Simulation summary

- Lu3NiGa2In3 (space group P-62m): PET-OMat-S (machine-learned potential) cell volume per atom 20.9 Å^3/atom